Simulation summary

HSE06+D3 predicts that Li2TeBr6 (P-31m, no. 162) has a density of 4.020 g/cm³, a mean distance to the nearest neighbour of 2.709 Å, a lattice constant a of 6.758 Å, a lattice constant c of 6.484 Å and a mean distance from Br to its 3 nearest neighbours of 2.723 Å.
MACE-MPA-0 (machine-learned potential) predicts that the silver cadmium bismuth oxide Ag3Cd2BiO6 (C2/m, no. 12) (-3% (010) biaxial strain, out-of-plane dimension fixed) (remark: without LO-TO splitting) has a top optical phonon of 566 cm⁻¹.
PET-OMAD-S (machine-learned potential) predicts that V10InGa (C2/m) (+1% biaxial strain in the (100) plane) has an energy relative to the unstrained cell of 1.946 meV/atom and a mean in-plane stress, positive in tension of 2.320 GPa.
PBEsol predicts that La3Y3Zn3AlGa2 (Imm2) has a volume of 23.9 Å³ per atom.
HSE06 predicts that Ca4AsSeSCl (I-4m2, no. 119) has a computed smallest direct gap of 2.273 eV.
HSE06 gives the rubidium thallium iodide Rb2TlI3 (Immm, no. 71) (-1.5% isotropic strain within the (001) plane) a computed band gap of 4.18 eV.
r2SCAN predicts that intermetallic CoMn (Pm-3m, no. 221) has a volume of 11.5 Å³ per atom.
PBEsol predicts that the sodium silver hafnium sulfide NaAg3HfS4 (P-43m, no. 215) has a lowest optical phonon at the zone centre (negative if imaginary) of 42.36 cm⁻¹, a mean electronic relative permittivity of 5.263, a long-wavelength refractive index (mean over directions) of 2.294 and a birefringence (extraordinary less ordinary index) of 0.000.